DFT results

Crystal, Space group, Case, Theory, Remark, Result
α-quartz GeO2, P3121, "Y on Ge's site next to interstitial H, charge 0, atom: O with 1 Ge at 1.71 Å and 1 Y at 2.07 Å, 2.1 Å from the defect", DFT (r2SCAN), -, net Bader charge on O in the ground state -1.31 e; change in O Bader charge relative to the perfect crystal -0.05 e
layered hexagonal (held flat) GaN with Li on 8.33% of the cation sites and P on 8.33% of the cation sites, -, "stress-free, one quasi-random Ga40Li4P4N48 cell", r2SCAN+rVV10, not checked against measurements, lattice constant a 3.287 Å; cell parameter c 4.605 Å
"bare NiSi(010), in the setting Pnma, whose b is the shortest axis", -, "surface Si atom (bonded to 4 Ni and Si, and to Si of the adsorbate; 0.2 Å above the adsorbate-free surface's top heavy atom) beside reacted SiMe3(NHSiMe3) (split into C3H9Si (on Si) and C3H10NSi (on Si)), coverage 0.44 per nm²", r2SCAN on r2SCAN+rVV10 geometries, "the thin slab distorts; the surface is metastable, as it has a lower form; other products may be lower", Si Bader charge (ground state) 0.05 e; q_Bader(Si) with the core hole (hole charge included) -0.84 e
rutile SnO₂, "P4₂/mnm, #136", "Sn-site Mn (Mn_Sn), charge +1, spin 2, about C2v symmetry, nucleus: O with 1 Mn at 2.05 Å and 2 Sn at 2.25 Å, 2.05 Å from the atom with the most spin", PBEsol on HSE06 geometries, -, ¹⁷O Fermi contact term -3.44 MHz; ¹⁷O dipolar hyperfine coupling T (A∥ = a_iso + 2T) -15.1 MHz; quadrupolar coupling constant χ of oxygen-17 -0.78 MHz; net unpaired spin inside the atomic Voronoi polyhedron 0.390 electrons
uncoated RuAl(110) substrate, -, "ordered monolayer of the phosphonic acid C18H39O3P (R-PO(OH)2 → RPO3H* + ½ H2, R = octadecyl)", BEEF-vdW on rev-vdW-DF2 geometries, "not checked against measurements; r2SCAN+rVV10's magnetism here may be an artefact; a small difference, which magnifies errors", ΔE_rxn per additional molecule for a coverage change from 3.19 to 3.99 nm⁻² (exothermic if negative) -2.4 eV
GaN(0001) with OH on 75% and H₂O on 25% of the top-layer Ga atoms, -, "reaction O-H* + SiH3(NiPr2) → O-SiH3* + HNiPr2 (first ligand exchange), 1.05 nm² cell", RPBE//r2SCAN+rVV10, r2SCAN+rVV10 missed its lab check on barriers; other bonds change too; the polar slab has an unscreened field, "kinetic barrier, largest minimum-to-TS energy rise 0.97 eV; TS energy vs. separated reactants 1.34 eV; energy barrier of the reverse surface reaction, from adsorbed products 1.22 eV; overall activation energy, largest rise from any state to a later one, with desorption included 1.34 eV"
"In-Ga-Zn oxide (amorphous, 3:2:1 metal atomic ratio)", -, "O atom (bonded to 3 In and 1 Ga; 3.15 Å from the defect) at an O vacancy (charge +2; the missing O was bonded to 4 In; nearest metals In at 2.2 Å, In at 2.4 Å, In at 2.5 Å, In at 2.5 Å and In at 3.0 Å)", HSE06 on r2SCAN geometries, such values missed their lab check; a learned potential made the glass, C_Q(¹⁷O) -2.12 MHz
bare Ir(111), -, "Cl atom (in Cl4Mo; bonded to Mo, and to Ir of the surface; one of 3 alike) of the adsorbed product of the step MoCl5 → MoCl4* + Cl*, coverage 0.98 per nm²", r2SCAN ΔSCF on r2SCAN+rVV10 geometries, "its lab check passed, but had no case like this; the product may have lower forms", "Cl 2p3/2 core-level binding energy (CLBE, Fermi-level reference, aligned to one measured peak) 198.33 eV"